Simulation summary

pristine Ru(0001), surface Ru atom (bonded to 9 Ru, and to Br of the adsorbate; level with the adsorbate-free surface's top heavy atom; one of 6 alike) beside reacted Br2 (split into 2 × Br (on Ru)), θ = 0.99 nm⁻² | RPBE ΔSCF on r²SCAN+rVV10 geometries (remark: other products may be lower) | Ru 3d5/2 core-level binding energy (CLBE, Fermi-level reference, aligned to one measured peak) 279.69 eV | ΔE_B(Ru 3d5/2) relative to the substrate line -0.30 eV
bare RuAl(110), surface Ru atom (bonded to H, 6 Al and 4 Ru, and to C of the adsorbate; 0.2 Å above the adsorbate-free surface's top heavy atom; one of 2 alike) beside reacted CoCp2 (split into C10H8Co (on Ru) and 2 × H (on Ru)), coverage 1.00 per nm² | PBEsol ΔSCF on r²SCAN+rVV10 geometries (remark: its lab check passed, but had no case like this; its calibration, in a metal, may not carry over; other products may be lower) | Ru 3d5/2 core-level binding energy (CLBE, Fermi-level reference, aligned to one measured peak) 279.09 eV